DFT results

compound & space group & case & method & remark & result \\
\hline
gaseous NbCl5(thf) & - & thf: tetrahydrofuran & PBE0-D3(BJ) & - & shortest center-to-ligand Nb-Cl distance 2.259 Å; d$_{max}$(Nb-Cl), center to ligand 2.330 Å; Nb-O bond distance, center to ligand 2.244 Å; IAO charge on the central Nb 1.32 e; net Bader charge on the Nb center 2.53 e \\
gaseous PdMe2 & - & name: dimethylpalladium & binary-encounter-Bethe (BEB) theory on Hartree-Fock orbitals with an ωB97M-V threshold & not checked against measurements; Hartree-Fock's electronic state may differ from DFT's & maximum total electron-impact ionization cross section 12.1 Å²; electron impact energy at maximum σ$_{ion}$ 76 eV \\
Al(C$_2$H$_5$)$_2$ + CuCl → Al(C$_2$H$_5$)$_2$Cl + Cu reaction with all species adsorbed on Al-terminated θ-CuAl$_2$(001) & - & - & harmonic transition-state theory on optB88-vdW//rev-vdW-DF2 & the same calculation in rev-vdW-DF2 missed its lab check on barriers; the surface itself rearranges & log₁₀(k_−1/s⁻¹), reverse step, per site with θ = 1 for each reacting adsorbate, T = 300 °C 5.0 \\
clean Ru(0001) & - & Si atom (in C2H6Si; bonded to 2 C, and to 3 Ru of the surface) of the adsorbed product of the step SiMe3* → SiMe2* + Me* (earlier: SiMe3(NMe2) dissociates at its bond to NMe2), θ = 0.99 nm⁻² & r2SCAN ΔSCF on r2SCAN+rVV10 geometries & not checked against measurements; the product may have lower forms & core-level Si 2p3/2 binding-energy shift (relative to Si bonded to N and 3 C in gaseous SiMe3(NMe2), after adding the adsorbate-free surface's work function) -1.71 eV; initial-state part of the Si 2p3/2 shift (relative to Si bonded to N and 3 C in gaseous SiMe3(NMe2), after adding the adsorbate-free surface's work function) 1.55 eV; final-state (screening) part of the Si 2p3/2 shift (relative to Si bonded to N and 3 C in gaseous SiMe3(NMe2), after adding the adsorbate-free surface's work function) -3.26 eV \\
amorphous HfO2 with 6.7 OH per nm² & - & isopropanol adsorbed, 1.19 nm² cell, gas at 10 Pa & transition-state theory on ωB97M-V//r2SCAN+rVV10 & not checked against measurements; one patch of a glass that a learned potential made & log10(equilibrium coverage) of the molecularly adsorbed species at 250 °C, as a fraction of sites and with reactions neglected -1.3 \\
α-cristobalite SiO$_2$(101) terminated by 4.9 non-geminal single silanol groups per nm² & - & reaction O-SiH2(NHtBu)* + H2O → O-SiH2(OH)* + tBuNH2 (co-reactant's ligand exchange; following O-H* + SiH2(NHtBu)2 → O-SiH2(NHtBu)* + tBuNH2; the grafted Si is bonded to one O of the surface), lateral cell area of 1.63 nm² & ωB97M-V//r2SCAN+rVV10 & r2SCAN+rVV10 missed its lab check on barriers; the saddle covers only part of the step & E$_a$ from the adsorbed state 0.59 eV; relative energy of the transition state (zero = separated reactants) -0.09 eV; energy barrier of the reverse surface reaction, from adsorbed products 1.02 eV; overall energy barrier including desorption (largest rise from any state to a later one) 0.79 eV \\
Mo(cyclo[C(CHCH3)CHCHCHCHCH])(PhEt) adsorbed on Mo(111) & - & PhEt: ethylbenzene & r2SCAN+rVV10//rev-vdW-DF2 & the same calculation in rev-vdW-DF2 missed its lab check & formation energy (reference species: Mo(s), CH$_4$(g), H$_2$(g)) 12.46 eV \\
Si2N2O & Cmc21 & Fe on Si's site, charge -1, spin 5/2, about C1 symmetry, nucleus: Si with 1 O at 1.63 Å and 3 N at 1.67 to 1.74 Å, 2.99 Å from the atom with the most spin & PBEsol on HSE06 geometries & - & atomic spin population (Voronoi partitioning) 0.021 electrons \\
F/a-Al$_2$O$_3$ at 7.2 F atoms nm⁻² & - & Cl atom (bonded to Si, and to Al of the surface) of intact adsorbed SiMe3Cl, θ = 0.90 nm⁻² & PBEsol ΔSCF on r2SCAN+rVV10 geometries & its lab check passed, but had no case like this; one small patch, and a learned potential made the glass; the surface is metastable, as it has a lower form & chlorine 2p3/2 ionisation energy referred to the adsorbate-free surface's vacuum level after calibration against a single measured line 206.43 eV \\
amorphous MoO$_3$ slab with a surface OH density of 4.1 per nm², modeling the native oxide on molybdenum & - & reaction O-H* + Ru(acac)3 → O-Ru(acac)2* + Hacac (Ru(acac)3 = tris(acetylacetonato)ruthenium), slab cell with a surface area of 1.46 nm² & optB88-vdW//r2SCAN+rVV10 & not checked against measurements; one patch of a glass that a learned potential made & overall energy change of reaction from isolated reactants to isolated products -1.23 eV \\
clean (110) GaP & - & reaction AsH3(g) → AsH2* + H* (dissociative adsorption; AsH2 goes to the Ga atom and H to the P atom) at two bonded surface atoms (bare Ga and bare P), lateral cell size 1.25 nm² & r2SCAN+rVV10 & - & zero-point energy correction to the activation barrier from the adsorbed state -0.10 eV; zero-point vibrational energy (ZPVE) correction to the transition state energy with respect to the isolated reactants -0.04 eV; zero-point energy correction to the adsorption energy before reaction 0.06 eV; zero-point correction to the reaction energy (from the separated reactants to the product) 0.05 eV \\
reaction Ti(CH3CH(CH3)OH)(CH3CH(CH3)O)3(NH)* → Ti(CH3CH(CH3)O)3(NH)* + CH3CH(CH3)OH* on N/Ti-terminated TiN(100) & - & - & RPBE//rev-vdW-DF2 & - & reaction barrier measured from the adsorbed reactant 0.13 eV \\